Simulation summary

Calculations on an isolated sheet of ordered HfTe$_{0.5}$Se$_{1.5}$ with DFT-PBE (remark: doubtful: the cell and its end members may not have kept one structure) yield a mixing energy relative to isostructural HfSe$_{2}$ and HfTe$_{2}$ sheets of 3.011 meV/atom.